Simulation summary

Crystal, Space group, System, Functional, Theoretical bandgap [eV]
ordered In0.5Al1.5O3, #146, -, HSE06@PBE, 5.42
ordered Cd0.5Hg0.5BeS2, #156, -, HSE06@PBE, 1.90
CuPt-ordered InP0.5As0.5, -, -, HSE06 hybrid DFT, 0.87
PdNiGe2, Pmn21, "(100) surface, 8.8 Å film", r2SCAN meta-GGA, 0.00